DFT results

Formula; Space group; Case; Theory; Remark; Result
3R-molybdenum disulfide; R3m; Mo-site Nb, in the growth that favours it most, with chemical potentials relative to the elements of -3.17 eV for Nb and -2.47 eV for Mo; r2SCAN+rVV10 with HSE06 band edges; not checked against measurements; "formation energy E_f of the defect with charge -1 for a Fermi level at the top of the valence band 0.20 eV; formation energy ΔE_f with the Fermi level at the center of the bandgap -0.51 eV"
4H-silicon carbide; -; Si-site Pd, on the 2b site with 4 C neighbours at a mean 1.89 Å, in the growth that favours it most, with chemical potentials relative to the elements of -0.73 eV for Pd and -0.59 eV for Si; r2SCAN with HSE06 band edges; "an unsure finite-size correction; not checked against measurements"; "formation energy E_f of the defect with charge -3 for a Fermi level at the top of the valence band 13.49 eV; formation energy E_f of the defect with charge -4 for a Fermi level at the top of the valence band 17.43 eV"
w-aluminum nitride; -; Al-site Ru, in the growth that favours it most, with chemical potentials relative to the elements of 0 eV for Ru and -2.23 eV for Al; r2SCAN with HSE06 band edges; not checked against measurements; "formation energy E_f of the defect with charge +2 for a Fermi level at the top of the valence band 0.58 eV; formation energy E_f of the defect with charge +1 for a Fermi level at the top of the valence band 1.66 eV; formation energy E_f of the defect with charge 0 for a Fermi level at the top of the valence band 4.60 eV; formation energy E_f of the defect with charge -1 for a Fermi level at the top of the valence band 8.26 eV; formation energy E_f of the defect with charge -2 for a Fermi level at the top of the valence band 12.66 eV; formation energy ΔE_f with the Fermi level at the center of the bandgap 4.46 eV"
rhombohedral germanium telluride; -; Ge-site Nb, in the growth that favours it most, with chemical potentials relative to the elements of -1.75 eV for Nb and 0 eV for Ge; r2SCAN+rVV10 with HSE06 band edges; not checked against measurements; "formation energy E_f of the defect with charge +2 for a Fermi level at the top of the valence band 1.76 eV; formation energy E_f of the defect with charge +1 for a Fermi level at the top of the valence band 1.81 eV; formation energy E_f of the defect with charge 0 for a Fermi level at the top of the valence band 2.03 eV; formation energy E_f of the defect with charge -2 for a Fermi level at the top of the valence band 3.65 eV; formation energy E_f of the defect with charge -3 for a Fermi level at the top of the valence band 4.64 eV; formation energy ΔE_f with the Fermi level at the center of the bandgap 2.03 eV"
B-tantalum pentoxide; -; interstitial Pd, in the growth that favours it most, with chemical potentials relative to the elements of 0 eV for Pd; r2SCAN with HSE06 band edges; "a lower state may be missing; not checked against measurements"; "formation energy E_f of the defect with charge +3 for a Fermi level at the top of the valence band -4.89 eV; formation energy E_f of the defect with charge +2 for a Fermi level at the top of the valence band -2.76 eV; formation energy E_f of the defect with charge +1 for a Fermi level at the top of the valence band -0.09 eV; formation energy E_f of the defect with charge 0 for a Fermi level at the top of the valence band 2.75 eV; formation energy ΔE_f with the Fermi level at the center of the bandgap 1.98 eV"
HfSiO4 (hafnium silicate); I41/amd; Si-site La, in the growth that favours it most, with chemical potentials relative to the elements of -8.22 eV for La and -7.1 eV for Si; r2SCAN with HSE06 band edges + a polaron self-interaction correction; "not converged with the cell's size; not checked against measurements"; formation energy E_f of the defect with charge 0 for a Fermi level at the top of the valence band 6.72 eV
h-boron nitride; P63/mmc; interstitial Cr, in the growth that favours it most, with chemical potentials relative to the elements of 0 eV for Cr; r2SCAN+rVV10 with HSE06 band edges; "a lower state may be missing; not checked against measurements"; "formation energy E_f of the defect with charge +1 for a Fermi level at the top of the valence band 0.83 eV; formation energy E_f of the defect with charge 0 for a Fermi level at the top of the valence band 4.44 eV; formation energy E_f of the defect with charge -1 for a Fermi level at the top of the valence band 9.70 eV; formation energy E_f of the defect with charge -2 for a Fermi level at the top of the valence band 15.60 eV; formation energy ΔE_f with the Fermi level at the center of the bandgap 3.59 eV"
bromellite (beryllium oxide); -; O-site As, with the pure elements as reservoirs; hybrid DFT (HSE06); "an unsure finite-size correction; not checked against measurements"; formation energy E_f of the defect with charge +5 for a Fermi level at the top of the valence band -0.62 eV
rutile MgF2; P42/mnm; interstitial As, in the growth that favours it most, with chemical potentials relative to the elements of 0 eV for As; r2SCAN with HSE06 band edges; "a lower state may be missing; not checked against measurements"; "formation energy E_f of the defect with charge +1 for a Fermi level at the top of the valence band 1.38 eV; formation energy E_f of the defect with charge 0 for a Fermi level at the top of the valence band 7.66 eV; formation energy E_f of the defect with charge -1 for a Fermi level at the top of the valence band 14.53 eV; formation energy E_f of the defect with charge -2 for a Fermi level at the top of the valence band 22.37 eV; formation energy ΔE_f with the Fermi level at the center of the bandgap 6.11 eV"
cubic yttrium oxide; -; Y-site Sb, on the 8a site with 6 O neighbours at a mean 2.28 Å, in the growth that favours it most, with chemical potentials relative to the elements of 0 eV for Sb and -5.68 eV for Y; r2SCAN with HSE06 band edges; not checked against measurements; "formation energy E_f of the defect with charge +2 for a Fermi level at the top of the valence band -4.85 eV; formation energy E_f of the defect with charge +1 for a Fermi level at the top of the valence band -1.29 eV; formation energy E_f of the defect with charge 0 for a Fermi level at the top of the valence band 1.45 eV; formation energy E_f of the defect with charge -1 for a Fermi level at the top of the valence band 6.29 eV; formation energy E_f of the defect with charge -2 for a Fermi level at the top of the valence band 10.69 eV; formation energy ΔE_f with the Fermi level at the center of the bandgap 0.81 eV"
2H-molybdenum diselenide; -; Mo-site Zr, with the pure elements as reservoirs; hybrid DFT (HSE06); "a lower state may be missing; a hybrid suits this metal reservoir poorly; not checked against measurements"; formation energy E_f of the defect with charge 0 for a Fermi level at the top of the valence band -0.86 eV
beta-molybdenum disilicide; -; interstitial Cu, in the growth that favours it most, with chemical potentials relative to the elements of 0 eV for Cu; r2SCAN with HSE06 band edges; "an unsure finite-size correction; a lower state may be missing; not checked against measurements"; "formation energy E_f of the defect with charge +1 for a Fermi level at the top of the valence band 3.58 eV; formation energy ΔE_f with the Fermi level at the center of the bandgap 3.85 eV"
YAl3N4; Cm; Y-site Cr, an ordered alloy, in the growth that favours it most, with chemical potentials relative to the elements of 0 eV for Cr and -2.17 eV for Y; r2SCAN with HSE06 band edges; "the host itself is unstable; the chemical potentials are unsure; not checked against measurements"; "formation energy E_f of the defect with charge +2 for a Fermi level at the top of the valence band -4.32 eV; formation energy E_f of the defect with charge +1 for a Fermi level at the top of the valence band -3.29 eV; formation energy E_f of the defect with charge 0 for a Fermi level at the top of the valence band -0.74 eV; formation energy E_f of the defect with charge -1 for a Fermi level at the top of the valence band 2.67 eV; formation energy E_f of the defect with charge -2 for a Fermi level at the top of the valence band 7.02 eV; formation energy ΔE_f with the Fermi level at the center of the bandgap -1.44 eV"
ordered Ge0.25Si0.75; P-4m2; Ge-site Hf, an ordered alloy, in the growth that favours it most, with chemical potentials relative to the elements of -1.72 eV for Hf and 0 eV for Ge; r2SCAN with HSE06 band edges; not checked against measurements; "formation energy E_f of the defect with charge +1 for a Fermi level at the top of the valence band 4.36 eV; formation energy E_f of the defect with charge 0 for a Fermi level at the top of the valence band 4.09 eV; formation energy ΔE_f with the Fermi level at the center of the bandgap 4.09 eV"
CuAu-ordered GaAlAs2; P-4m2; Er on Al's site, an ordered alloy, in the growth that favours it most, with chemical potentials relative to the elements of -2.62 eV for Er and -0.34 eV for Al; r2SCAN with HSE06 band edges; "the defect may not keep this charge in a larger cell; the guest's 4f shell is frozen; not checked against measurements"; formation energy E_f of the defect with charge -1 for a Fermi level at the top of the valence band 4.56 eV
HfO2 (hafnium oxide); Pca21; O-site S, on the 4a site with 3 Hf + 1 O neighbours at a mean 2.21 Å, in the growth that favours it most, with chemical potentials relative to the elements of 0 eV for S and -2.93 eV for O; r2SCAN with HSE06 band edges; not checked against measurements; "formation energy E_f of the defect with charge +3 for a Fermi level at the top of the valence band -1.83 eV; formation energy E_f of the defect with charge +2 for a Fermi level at the top of the valence band -1.37 eV; formation energy E_f of the defect with charge +1 for a Fermi level at the top of the valence band 0.73 eV; formation energy E_f of the defect with charge 0 for a Fermi level at the top of the valence band 2.31 eV; formation energy ΔE_f with the Fermi level at the center of the bandgap 2.31 eV"
zinc-blende Ge0.5Si0.5; -; Si-site B, in the growth that favours it most, with chemical potentials relative to the elements of -0.06 eV for B and 0 eV for Si; r2SCAN with HSE06 band edges; not checked against measurements; "formation energy E_f of the defect with charge -1 for a Fermi level at the top of the valence band 1.35 eV; formation energy ΔE_f with the Fermi level at the center of the bandgap 0.80 eV"
tetragonal lead titanate; -; Ti-site Ru, in the growth that favours it most, with chemical potentials relative to the elements of 0 eV for Ru and -6.58 eV for Ti; r2SCAN with HSE06 band edges; "not converged with the cell's size; the defect may not keep this charge in a larger cell; not checked against measurements"; formation energy E_f of the defect with charge +3 for a Fermi level at the top of the valence band -0.52 eV
rutile titanium dioxide; -; Ti-site Ga, in the growth that favours it most, with chemical potentials relative to the elements of -3.57 eV for Ga and -7.76 eV for Ti; r2SCAN with HSE06 band edges; not checked against measurements; "formation energy E_f of the defect with charge +1 for a Fermi level at the top of the valence band 1.90 eV; formation energy E_f of the defect with charge -1 for a Fermi level at the top of the valence band 2.12 eV; formation energy ΔE_f with the Fermi level at the center of the bandgap 0.43 eV"
ordered Ga0.125Al0.875N; Cm; interstitial Si, an ordered alloy, with the pure elements as reservoirs; hybrid DFT (HSE06); "a lower state may be missing; not checked against measurements"; formation energy E_f of the defect with charge -2 for a Fermi level at the top of the valence band 17.66 eV
cubic scandium oxide; Ia-3; O-site S, in the growth that favours it most, with chemical potentials relative to the elements of 0 eV for S and -2.6 eV for O; r2SCAN with HSE06 band edges; not checked against measurements; "formation energy E_f of the defect with charge +2 for a Fermi level at the top of the valence band -1.60 eV; formation energy E_f of the defect with charge 0 for a Fermi level at the top of the valence band 2.18 eV; formation energy ΔE_f with the Fermi level at the center of the bandgap 2.18 eV"
cubic boron arsenide; -; B-site La, in the growth that favours it most, with chemical potentials relative to the elements of -3.68 eV for La and -0.24 eV for B; r2SCAN with HSE06 band edges; "not converged with the cell's size; the defect may not keep this charge in a larger cell; not checked against measurements"; formation energy E_f of the defect with charge -1 for a Fermi level at the top of the valence band 11.41 eV
bixbyite indium oxide; -; O-site As, in the growth that favours it most, with chemical potentials relative to the elements of 0 eV for As and -2.57 eV for O; r2SCAN with HSE06 band edges; not checked against measurements; "formation energy E_f of the defect with charge +2 for a Fermi level at the top of the valence band -0.60 eV; formation energy E_f of the defect with charge +1 for a Fermi level at the top of the valence band 0.98 eV; formation energy E_f of the defect with charge -1 for a Fermi level at the top of the valence band 6.76 eV"
ordered Hf0.5Zr0.5O2; P-1; O-site F, an ordered alloy, on the 2i site with 1 Hf + 2 Zr + 1 O neighbours at a mean 2.20 Å, in the growth that favours it most, with chemical potentials relative to the elements of -4.97 eV for F and -5.42 eV for O; r2SCAN with HSE06 band edges; not checked against measurements; "formation energy E_f of the defect with charge +1 for a Fermi level at the top of the valence band -4.17 eV; formation energy ΔE_f with the Fermi level at the center of the bandgap -1.49 eV"